Calculated properties

Calculations on AmS2Br2 [C2/m] with r2SCAN+rVV10 yield a computed monolayer band gap of 0.26 eV, a computed minimum spin-conserving direct band gap of the monolayer of 0.48 eV and a computed monolayer band gap with spin-orbit coupling of 0.16 eV.
Calculations on PdI2O6 [Pbca] with DFT-HSE06 yield a computed monolayer band gap of 2.86 eV.